First-principles data

NbPdPt2 (No. 59) | r2SCAN meta-GGA | real permittivity ε′ at 633 nm: 12 | ε″(633 nm): 31
GePSc4Te2 (No. 10) | r2SCAN meta-GGA | real permittivity ε′ at 633 nm: 5.6 | ε″(633 nm): 13